At the r2SCAN+rVV10 level, TlYIn<sub>2</sub>Cl<sub>6</sub> (space group P2<sub>1</sub>/c) shows a Tl 6s orbital occupancy per atom of 1.9, a VBM-referenced center of mass of the occupied Tl 6s partial DOS of -3.76 eV, a Tl 6p orbital occupancy per atom of 0.7, an Y 4d orbital occupancy per atom of 1.6, an In 5s orbital occupancy per atom of 1.9 and a VBM-referenced center of mass of the occupied In 5s partial DOS of -1.88 eV.
At the r2SCAN level, Sc<sub>5</sub>Ru<sub>6</sub>Sn (space group Cmmm) shows a Sc 3d PDOS at E<sub>F</sub> (states/eV/Sc atom) of 0.36, a Ru 4d PDOS at E<sub>F</sub> (states/eV/Ru atom) of 0.84, a Sn 5s PDOS at E<sub>F</sub> (states/eV/Sn atom) of 0.064 and a Sn 5p PDOS at E<sub>F</sub> (states/eV/Sn atom) of 0.40.
At the r2SCAN+rVV10 level, C11H18O4 (space group P-1) shows a shortest C–H distance of 1.09 Å and a shortest C–O distance of 1.21 Å.
At the r2SCAN level, indium metaphosphate (InP<sub>3</sub>O<sub>9</sub>) (space group Cc) shows a bulk modulus of elasticity of 47.1 GPa.